{"formula": "Ge6SSeTe4", "sg": "P3m1, trigonal", "case": "tin replacing germanium (site 3 of 6), 4.17% Sn doping", "xc": "HSE06", "calculated largest gap near EF [eV]": 0.551, "calculated gap between the highest occupied and lowest unoccupied levels [eV]": 0.551}